Calculated properties

We ran DFT-HSE06 on a sheet of ZrSnS2Se2 and found that its ionisation energy is 6.6 eV.
When TaWN<sub>2</sub> in No. 25 is calculated with MACE-MPA-0 (machine-learned potential), the V/N is 10 Å^3/atom.
When ordered Ga<sub>0.25</sub>In<sub>0.75</sub>N in No. 156 is calculated with revPBE, the V/N is 16 Å^3/atom.
When beta-Cu<sub>2</sub>P<sub>2</sub>O<sub>7</sub> in No. 12 is calculated with revTPSS (remark: not the ground state), the highest spin moment of any atom is 0.689 μB.
We ran DFT-PBEsol on TiPt<sub>3</sub>Al<sub>2</sub> in No. 164 and found that its E<sub>form</sub> is -1.0 eV atom⁻¹.
When KNaMgF<sub>4</sub> in No. 107 (-3.6% biaxial strain in the (001) plane, other dimensions held) is calculated with DFT-PBEsol, the calculated lowest direct bandgap is 6.649 eV.
We ran DFT-PBE on Sn<sub>5</sub>Ge in No. 22 (-1% biaxial strain in the (001) plane) and found that its density of states within about 0.2 eV of the Fermi energy is 0.429 states/eV per atom.
When Os<sub>2</sub>P<sub>2</sub>NCl in No. 7 is calculated with HSE06@PBE, the calculated lowest direct bandgap is 1.146 eV.
We ran SevenNet-l3i5 (machine-learned potential) on hcp Zn in P63/mmc (+2.25% biaxial strain in the (11-20) plane, other dimensions held) (remark: without LO-TO splitting) and found that its maximum zone-center phonon frequency (no LO-TO splitting) is 119 cm⁻¹. Experimentally, unstrained Zn (hcp, P63/mmc) has a highest zone-centre phonon of 152 cm⁻¹ (80 K, Γ3+ mode).
When rutile-type ZrO<sub>2</sub> is calculated with SevenNet-0 (machine-learned potential), the E<sub>form</sub> is -3.3 eV atom⁻¹. Experimentally, ZrO2 (phase not stated) has a formation enthalpy of -1100 kJ/mol (298 K).
We ran PBE0@PBE on Zn<sub>2</sub>Cd<sub>4</sub>SeTe<sub>5</sub> in No. 25 (+1.6% biaxial strain in the (010) plane) and found that its calculated lowest direct bandgap is 1.937 eV.
We ran DFT-r2SCAN on AlBiFe2O6 in C2/m (on the lattice of ScBiFe2O6) and found that its density of states within about 0.2 eV of the Fermi energy is 0.344 states/eV per atom, its DOS spin polarization near E<sub>F</sub> is -20.05 % and its highest spin moment of any atom is 3.414 μB.